At the r2SCAN+rVV10 level, In(101) on TaN-ended TaN(10−11) (tungsten carbide type) shows a work of separation of 1.89 J/m², a work of adhesion (at most twice the metal's surface energy) of 1.03 J/m², a contact angle of 0 degrees and a spacing of 2.31 Å.
According to r2SCAN with HSE06 band edges, the Ni/GaAs(001) metal-semiconductor junction (remark: this method failed a lab check: a barrier's change between two contacts on one III–V crystal; this method failed a lab check: a barrier's change between two nitrides or other such compounds on Si or Ge) has an electron barrier of 0.71 eV and a hole barrier of 0.52 eV. When Ni on GaAs is measured, the Schottky barrier for electrons is 0.9 eV ((-1-1-1) face, 300 K, n-type, chemically etched surface, I-V) and the Schottky barrier for holes is 0.62 eV (p-type, I-V).
At the r2SCAN+rVV10 level, a film of Ni<sub>3</sub>B(001) [Pnma] on V<sub>2</sub>O<sub>5</sub>(001) [P2<sub>1</sub>/m] (remark: this method failed a lab check: work of separation) shows a work of separation of 1.47 J/m².
At the r2SCAN with HSE06 band edges level, a crystalline Ta<sub>3</sub>WN<sub>4</sub> gate electrode on HfO<sub>2</sub>, with 2 interfacial O atoms per nm² (remark: a learned potential made the glass; doubtful) shows a hole barrier of 3.084 eV.